Ta5Ga3 in I4/mcm, No. 140, V_Ta^0 defect, Wyckoff position 4b (0, 0.5, 0.25), in the Ta-rich limit | DFT-r2SCAN | defect formation energy: 2.4 eV
Sc3AsP2(10-12) surface in P-3m1, No. 164, Sc3AsP2 termination above Sc3AsP2 | DFT-r2SCAN | surface energy γ: 0.8 J/m2
Ge3TeSe2 in P3m1, No. 156, Ga_Ge defect, position 1c, fractional coordinates 2/3, 1/3, 0.68, growth conditions minimizing the defect's E_f | r²SCAN+rVV10 with HSE06 band edges | E_form at the VBM (q = 0): 0.85 eV | E_form at the VBM (q = -1): 0.85 eV
FeNi3 in Pmmn, No. 59, V_Ni^0 defect, Wyckoff position 2b (0.25, 0.75, 0.17), in the Ni-rich limit | DFT-r2SCAN | defect formation energy: 1.5 eV
Mg2CdZn2Te5(1110) surface in I-4m2, No. 119, Mg2CdZn2Te5 termination above Mg2CdZn2Te5, from the bulk band edges | r²SCAN+rVV10 | conduction band minimum below the vacuum level: 3.7 eV
TbMgSn in I4/mmm, (001) surface, ending in Tb over Sn | DFT-r2SCAN | directionally averaged tensile surface stress: 0.8 N/m
HfZrN2(10-14) surface in R-3m, No. 166, HfZrN2 termination above HfZrN2 | DFT-r2SCAN | directionally averaged tensile surface stress: 4.0 N/m
Dy2Pd2In in P4/mbm, (100) surface, ending in half a plane of In over Pd | DFT-r2SCAN | vacuum work function: 3.9 eV
BaAl2Si2(001) surface in I4/mmm, No. 139, a half layer of Ba termination above Si | DFT-r2SCAN | surface energy γ: 0.6 J/m2
Sr2FeTaO6(001) surface in P21/c, No. 14, Sr2O2 termination above 2 O, from the bulk band edges | DFT-HSE06 | conduction band minimum below the vacuum level: 1.0 eV
C6H5Cl2NaO4S in P21/c, No. 14, V_H defect, crystallographic site 4e, x/a = 0.26, y/b = 0.67, z/c = 0.75 | r²SCAN+rVV10 with HSE06 band edges | zero-phonon line energy E_ZPL for capture of a hole by the defect with charge -1: 3.22 eV | reorganization energy for hole capture by the q = -1 defect: 0.71 eV | average vibrational quantum for hole capture by a center of charge -1: 98 meV | Huang–Rhys factor (lower bound) for hole capture in the -1 charge state: 7.2 | classical barrier for nonradiative hole capture in charge state -1: 2.23 eV | Eem (radiative h⁺ capture, initial charge -1): 2.51 eV
2H-WS2, W_i defect | r²SCAN+rVV10 with HSE06 band edges | (3+/2+) triple donor level above the valence band: 0.19 eV | (3+/2+) triple donor level below the conduction band: 1.39 eV | (2+/+) double donor level above the valence band: 0.65 eV | (2+/+) double donor level below the conduction band: 0.93 eV | (+/0) donor level above the valence band: 0.97 eV | donor ionization energy (+/0): 0.60 eV